## KMgBO3 (P213), (201) surface
r²SCAN results
specific surface energy: 0.8 J m-2

## tetragonal GaZr2 (No. 140), (111) slab
r²SCAN results
specific surface energy: 1.9 J m-2

## YAlSe3 (P21/c), (22-1) surface
r²SCAN results
specific surface energy: 0.5 J m-2

## hexagonal ScAgO2 (No. 194), (10-10) slab
r²SCAN results
specific surface energy: 0.9 J m-2

## PdAs2O6 (P-31m), (10-11) surface
r²SCAN results
specific surface energy: 1.1 J m-2

## tetragonal SnIn2Te (No. 122), (102) slab
r2SCAN+rVV10 results
specific surface energy: 0.5 J m-2

## tetragonal Pd9Nb2Zr (No. 139), (106) slab
r²SCAN results
specific surface energy: 2.1 J m-2

## Hf3Ni3Sb4 (I-43d), (110) surface, no spin
r²SCAN results
remark: may be polar
specific surface energy: 1.4 J m-2